DFT results

- interstitial O atom close to the interface between SiO₂ and 4H-SiC(112̄0), amorphous SiO₂ layer, 1.0 Å away from interface 2, bonded to 2 silicon atom(s) when the charge is +2 and 2 when it is -2: HSE06 (remark: one site in one model; its rebonding leaves an atom further out short of a bond) total spin moment in charge state -2 0.00 μB, closest-neighbor bond length of the O atom, to Si, charge state -2 1.638 Å, net atomic charge on the O atom from IAO population analysis, charge state -2 -0.93 e
- Si on Hf's site near the interface of HfO2/SiO2 on Si(001), 1.9 Å into the amorphous HfO2 from interface 3, the second interface of SiO2 with HfO2, at a site bonded to 6 O: HSE06 (remark: one site in one model) total spin moment in charge state 0 0.00 μB, closest-neighbor bond length of the Si atom, to O, charge state 0 1.610 Å, net atomic charge on the Si atom from IAO population analysis, charge state 0 1.74 e